{"formula": "Ni/Mo(110) (single adatom)", "xc": "r²SCAN+rVV10", "nearest Mo neighbor distance at the minimum-energy binding site [angstrom]": 2.38, "vertical distance above the outermost atom of the clean surface, at the minimum-energy site [angstrom]": 1.74, "Bader partial charge at the energetically preferred site [e]": -0.40, "magnitude of the adatom's Hirshfeld magnetic moment (spin only) at the lowest-energy site [Bohr magnetons]": 0.00}